Computed values

Compound & Space group & Functional & Rigidity modulus [GPa] & Young's modulus (Y) [GPa] \\
\hline
B9O13Cl & P21, #4 & r2SCAN+rVV10 & 49 & 112 \\